| compound | system | method | remark | log10 of the desorption rate constant in s⁻¹ (200 °C) | log10 of the desorption rate constant in s⁻¹ (300 °C) | log10 of the desorption rate constant in s⁻¹ (400 °C) |
|---|---|---|---|---|---|---|
| C5H6 adsorbate on the aluminum-terminated NiAl (100) surface | - | detailed balance with unit sticking on rev-vdW-DF2 | this method missed its lab check on binding energies | -9.8 | -4.8 | -1.4 |
| Al(MeC(NMe)2)(CH₃)₂ adsorbed on Al-terminated Ni₂Al₃(10-11) | Me-amd: N,N'-dimethylacetamidinate | detailed balance with unit sticking on rev-vdW-DF2 | this method missed its lab check on binding energies | -2.3 | 1.9 | 4.7 |
| Al(acac)I2 adsorbed on Al/Cu-terminated η2-CuAl(001) (axes b < c < a) | acac: acetylacetonate | detailed balance with unit sticking on rev-vdW-DF2 | this method missed its lab check on binding energies; some starts fell apart, so it may be short-lived | -4.9 | -0.5 | 2.5 |
| AlH₂Cl adsorbed on Al/Cu-terminated θ-CuAl₂ (101) slab | - | detailed balance with unit sticking on optB88-vdW//rev-vdW-DF2 | the same calculation in rev-vdW-DF2 missed its lab check on binding energies | 1.8 | 4.4 | 6.1 |
| Al(CH3)2Cp adsorbed on Al/Ru-terminated RuAl(110) | - | detailed balance with unit sticking on RPBE//rev-vdW-DF2 | the same calculation in rev-vdW-DF2 missed its lab check on binding energies; an adsorbate's ring lies on the surface, and has nearly left its metal; some starts fell apart, so it may be short-lived | 9.7 | 11.6 | 12.9 |
| cyclo[C(CHCH3)CHCHCHCH] adsorbed on Rh(100) | - | detailed balance with unit sticking on optB88-vdW//rev-vdW-DF2 | the same calculation in rev-vdW-DF2 missed its lab check on binding energies | -22.3 | -15.1 | -10.1 |